Simulation summary

- wurtzite CdSe (P63mc), +1.6% biaxial strain in the (11-20) plane: PET-OMAD-S (machine-learned potential) lowest ω_opt(Γ) (< 0 if imaginary) 34.10 cm⁻¹
- B4AsN3 (P-43m): GFN1-xTB (tight binding) lowest ω_opt(Γ) (< 0 if imaginary) 366.3 cm⁻¹
- fluorite CdF2, (001) plane strained biaxially by -3.6%, remaining dimensions unchanged: DFT (PBEsol) lowest ω_opt(Γ) (< 0 if imaginary) 259.9 cm⁻¹, mean electronic dielectric constant ε∞ 2.906, static refractive index n(0) averaged over directions 1.705, ne − no 0.015 [measured: unstrained CdF2 (Fm-3m): refractive index 1.56 (at 589 nm, 298 K); unstrained CdF2 (fluorite, Fm-3m): electronic permittivity 2.4 (80 K)]
- MgFeF4 (Cmmm), uniaxially strained by -2.25% along [001]: PET-OMat-S (machine-learned potential) lowest ω_opt(Γ) (< 0 if imaginary) 38.93 cm⁻¹
- AlB2-type TiB2 (P6/mmm), external pressure of 12 GPa: DFT (PBEsol) lowest ω_opt(Γ) (< 0 if imaginary) 557.2 cm⁻¹
- GaBP2 (P3m1): PET-OMat-S (machine-learned potential) lowest ω_opt(Γ) (< 0 if imaginary) 125.3 cm⁻¹
- B20 CoSi (P213), biaxial ε∥ = +3.6%, (001) plane: GFN1-xTB (tight binding) lowest ω_opt(Γ) (< 0 if imaginary) 139.9 cm⁻¹
- InScO3 (P63/mmc): DFT (PBEsol) lowest ω_opt(Γ) (< 0 if imaginary) 67.47 cm⁻¹
- Mg2SSe (P-4m2), +1% uniaxial strain along [110]: DFT (PBEsol) lowest ω_opt(Γ) (< 0 if imaginary) 96.89 cm⁻¹, mean electronic dielectric constant ε∞ 4.437, static refractive index n(0) averaged over directions 2.107
- InGa2ScN4 (P3m1), uniaxially strained by +0.5% along [0001]: DFT (PBEsol) lowest ω_opt(Γ) (< 0 if imaginary) 76.03 cm⁻¹
- fluorite-type LuH2, biaxial ε∥ = -3%, (001) plane: DFT (PBEsol) lowest ω_opt(Γ) (< 0 if imaginary) 1037 cm⁻¹
- high-temperature tetragonal NbPO5: DFT (PBEsol) lowest ω_opt(Γ) (< 0 if imaginary) 36.41 cm⁻¹, mean electronic dielectric constant ε∞ 4.189, static refractive index n(0) averaged over directions 2.047, ne − no -0.025
- fluorite-type CoSi2, uniaxially strained by +1.2% along [111]: DFT (LDA) lowest ω_opt(Γ) (< 0 if imaginary) 334.4 cm⁻¹
- Tl2Se (P63/mmc), at 0.5 GPa: PET-OMAD-S (machine-learned potential) lowest ω_opt(Γ) (< 0 if imaginary) 28.49 cm⁻¹
- tetragonal HfO2, biaxial ε∥ = -1%, (110) plane: DFT (PBE) lowest ω_opt(Γ) (< 0 if imaginary) 65.62 cm⁻¹, mean electronic dielectric constant ε∞ 5.044 [measured: unstrained HfO2 (phase not stated): electronic permittivity 4 (refractive index squared)]
- ZrSnTe (P4/nmm), cell parameters taken from ZrGeTe: MACE-MPA-0 (machine-learned potential) lowest ω_opt(Γ) (< 0 if imaginary) 98.44 cm⁻¹
- SbNbO4 (Cmmm), external pressure of 8 GPa: PET-OMat-S (machine-learned potential) lowest ω_opt(Γ) (< 0 if imaginary) -162.5 cm⁻¹
- HfZrW2S8 (C2/m): PET-OMAD-S (machine-learned potential) lowest ω_opt(Γ) (< 0 if imaginary) -140.0 cm⁻¹
- TlNaTiF6 (F-43m): DFT (PBE) lowest ω_opt(Γ) (< 0 if imaginary) 58.68 cm⁻¹, mean electronic dielectric constant ε∞ 2.435
- Fe2CoPtNi4 (Pmm2): EAM (force field) lowest ω_opt(Γ) (< 0 if imaginary) 112.1 cm⁻¹
- Nb2S5 (Pmm2): MACE-MPA-0 (machine-learned potential) lowest ω_opt(Γ) (< 0 if imaginary) -71.36 cm⁻¹
- Co2Pt2GeSi3 (Pm): SevenNet-l3i5 (machine-learned potential) lowest ω_opt(Γ) (< 0 if imaginary) 42.21 cm⁻¹
- SrCl2 (Pnnm), cell parameters taken from CaCl2: vdW-DF-C09 lowest ω_opt(Γ) (< 0 if imaginary) -48.04 cm⁻¹
- K2TaNbO6 (P4/mmm), uniaxially strained by +2.4% along [001]: DFT (PBE) lowest ω_opt(Γ) (< 0 if imaginary) -278.5 cm⁻¹